We ran r²SCAN on Th₂Mn₃C₂As₂ [I4/mmm] and found that its largest atomic magnetic moment is 3.64 μB, its magnetization is 0.00 T, its Fermi-level spin polarization magnitude is 0.0 % and its energy gain of the FM state over the most stable alternative spin configuration is -136 meV per magnetic atom.